First-principles data

At the DFT-PBEsol level, the (100) surface of orthorhombic LaScO3 (Pnma) (8.7 Å film) shows an ionization potential of 5.70 eV.